Calculated properties

Task: estimate the MACE-MPA-0 (machine-learned potential) result for fluorite-type GeO2.
Answer: energy per atom referenced to the Pccn structure 518.8 meV/atom